Calculated properties

Task: estimate the ωB97M-V/C-PCM//B3LYP-D4 result for the reaction of S(O)2(OH)(OOH) with SiH4 in water to give H2SO4 and SiH3(OH) (1 M in pure H2O, no dissociation, no explicit solvent waters) (remark: checked against only a few measurements).
Answer: ΔG_rxn at 25 °C -431.3 kJ/mol